First-principles data

Within PBEsol, rhombohedral SrGeTe$_{2}$ in R-3m, no. 166 is found to have an elastic constant C13 of 34.07 GPa, an elastic constant C33 of 73.08 GPa, an elastic constant C44 of 41.30 GPa, a Poisson's ratio (Hill average) of 0.245, a longitudinal speed of sound in a polycrystal of 3.791 km/s and a transverse speed of sound in a polycrystal of 2.204 km/s.

Within PBEsol, hexagonal Sc$_{3}$Si$_{5}$ in P-62m, no. 189 is found to have an elastic constant C33 of 181.6 GPa, an elastic constant C44 of 92.93 GPa, a Poisson's ratio (Hill average) of 0.199, a longitudinal speed of sound in a polycrystal of 7.844 km/s, a transverse speed of sound in a polycrystal of 4.809 km/s and an elastic Debye temperature of 623.4 K.

Ag2FeBr4 in Cmmm was studied in LDA, where its density of states within about 0.4 eV of the Fermi level equals 0.572 states/eV per atom, its spin polarisation near the Fermi level equals -98.97 % and its largest spin moment on one atom equals 3.449 μB.

Within PBEsol, hexagonal Hf$_{2}$Ta$_{2}$Al$_{3}$ in P6/mmm, no. 191 (remark: doubtful: two programs disagree under PBEsol) is found to have a phonon-limited resistivity at 300 K of 46.3 μΩ cm.

CaLu2SbN in P4/mmm was studied in PET-MAD-S 1.6 (machine-learned potential), where its formation energy equals -1.18 eV/atom.

Within SevenNet-0 (machine-learned potential), D03-ordered triiron aluminide ((001) in-plane biaxial strain of -1%) is found to have an energy relative to the unstrained cell of 0.714 meV/atom and a mean in-plane stress, positive in tension of -0.945 GPa.

rhombohedral Ga$_{3}$Al$_{2}$P$_{2}$Sb$_{3}$ in R3m, no. 160 was studied in HSE06, where its volume equals 25.3 Å³/atom.

cubic NiSnGe in F-43m, no. 216 was studied in HISS, where its calculated band gap equals 0.00 eV.

Ag2Cu3 in R-3m was studied in LAK, where its volume equals 16.4 Å³/atom.

monoclinic TiMo$_{2}$CN$_{2}$ in Cm, no. 8 was studied in HSE06, where its calculated band gap equals 0.00 eV.

Within MACE-MPA-0 (machine-learned potential), monoclinic CsC$_{2}$O$_{2}$ in C2/m, no. 12 (+1.2% [010] uniaxial strain) (remark: doubtful: it relaxed to a cell whose proportions differ from the given one's by over 8%) is found to have an energy relative to the unstrained cell of 0.218 meV/atom and a uniaxial stress, positive in tension of 0.290 GPa.

monoclinic Y$_{2}$CrN in C2/m, no. 12 was studied in PBEsol+DMFT, where its largest lasting moment of a d shell in the paramagnet equals 4.734 μB and its largest instantaneous moment of a d shell equals 4.767 μB.

Within r2SCAN+D3(BJ), 1T-vanadium diselenide (sheared by +3% between the [1-100] and [11-20] axes) is found to have a calculated band gap of 0.00 eV.

Within LDA, tetragonal Fe$_{2}$Pd$_{3}$Zn in P4/mmm, no. 123 is found to have a density of states within about 0.4 eV of the Fermi level of 0.708 states/eV per atom, a spin polarisation near the Fermi level of -55.71 % and a largest spin moment on one atom of 2.900 μB.

Zr2MgAl in Pmmm (on the lattice of Zr2ZnAl) was studied in PBEsol, where its phonon-limited resistivity at 300 K equals 26.0 μΩ cm.

monoclinic HfSi$_{3}$O$_{8}$ in C2/m, no. 12 was studied in PBEsol, where its bulk modulus equals 273 GPa.